First-principles data

Na1 Sb1 Se2 [R$\bar{3}$m], on the lattice of NaGdSe2 by DFT-r2SCAN (remark: without LO-TO splitting) → highest zone-center phonon frequency 186 cm⁻¹
Al3 Co2 Pt1 [P4/mmm] by MACE-MPA-0 (machine-learned potential) (remark: doubtful: it relaxed to a cell whose proportions differ from the given one's by over 8%; without LO-TO splitting) → highest zone-center phonon frequency 348 cm⁻¹
N1 Nb1 [Fm$\bar{3}$m] by DFT-r2SCAN → density of states within about 0.4 eV of the Fermi level 0.443 states/eV per atom, highest zone-centre vibration of the computed cell 448.2 cm⁻¹
Al1 Cu1 Rh1 Sc1 [F$\bar{4}$3m] by DFT-HSE06 → bulk modulus 138 GPa
2H-AgAlO$_2$ by DFT-PBEsol → lowest optical phonon at the zone centre (negative if imaginary) 51.69 cm⁻¹, mean electronic relative permittivity 6.022, long-wavelength refractive index (mean over directions) 2.454, birefringence (extraordinary less ordinary index) -0.171
RbK2NaBr4 [P2/m] by DFT (LDA) → calculated smallest direct gap 3.777 eV
cubic antiperovskite Ca$_3$NSb, at 3 GPa by HSE06@PBE → calculated band gap 1.25 eV
Ni1 O3 Sn1 [R3c] by DFT-PBEsol (remark: not the ground state; without LO-TO splitting) → highest zone-center phonon frequency 647 cm⁻¹
NiAs-type ScTe by optB88-vdW → volume 25.9 Å³ per atom
Br1 H1 S1 Sr1 [P6$_3$mc] by HLE16 → calculated smallest direct gap 5.867 eV
Hg3 S7 Se1 Zn5 [P3m1] by PET-MAD-S 1.6 (machine-learned potential) → formation energy -0.67 eV per atom
Au1 Cu6 Zn1 [P4/mmm], on the lattice of NiCu6Zn by DFT-HSE06 → calculated band gap 0.00 eV